DFT results

PET-MAD-S 1.6 (machine-learned potential) gives TiV5W2 (I4/mmm) a lowest optical phonon at the zone centre (negative if imaginary) of 120.9 cm⁻¹.